At the r²SCAN level, Zn5S4Se(100) surface (I-4m2, tetragonal) (5.7 Å film) shows a calculated band gap of 2.64 eV.